## CsB3S5 (space group P1)
HISS+SOC results
calculated smallest direct gap: 4.000 eV

## zinc monoselenide (ZnSe)
HSE results
calculated smallest direct gap: 2.416 eV
experimental value: band gap = 2.71 eV (zincblende, 300 K)

## B4PAsSb2 (space group No. 160)
HSE results
calculated smallest direct gap: 2.026 eV

## zirconium orthogermanate (ZrGeO4) (space group No. 88), under biaxial strain of +0.8% in the (100) plane
LAK results
calculated smallest direct gap: 4.958 eV

## InGa2B2As5 (space group No. 160), P = 6 GPa
HISS+SOC results
calculated smallest direct gap: 0.561 eV

## SnGeSi2O8 (space group No. 35)
RS-DDH results
calculated smallest direct gap: 5.513 eV

## γ-trigermanium tetranitride (space group No. 227), under uniaxial strain of +1.5% in the [111] direction
MN15 results
calculated smallest direct gap: 5.148 eV

## Cd2Zn4Se3Te3 (space group No. 156)
PBE0 results
calculated smallest direct gap: 1.573 eV

## Zn2OCl2 (space group No. 164)
LDA+U results
calculated smallest direct gap: 2.127 eV

## ScPdP (space group No. 216), lattice parameters set to ScPdAs values
r2SCAN0 results
calculated smallest direct gap: 1.946 eV

## Ca2BiBr (space group No. 166), lattice parameters set to Ca2BiI values
HISS+SOC results
calculated smallest direct gap: 0.724 eV

## Li3Nb2BiO9 (space group P-3m1)
B3PW91 results
calculated smallest direct gap: 3.869 eV